Computed values

Q: What does DFT-HSE06 give for Li3CuO2F2 (space group C2/m)?
A: The theoretical least direct gap is 3.02 eV.

Task: estimate the DFT-HSE06 result for Pt2SnO6 (space group P21/c).
Answer: theoretical least direct gap 2.15 eV, density 10.06 g/cm³ and energy above competing phases 6 meV/atom

Task: estimate the r2SCAN+rVV10 result for ordered Cs2TeSe1.5S0.5 (space group P1).
Answer: theoretical least direct gap 1.21 eV

Task: estimate the PBE0 result for Cs2WO2Cl4 (space group Imm2).
Answer: theoretical least direct gap 5.03 eV, theoretical band gap with spin-orbit coupling 4.96 eV and density 3.81 g/cm³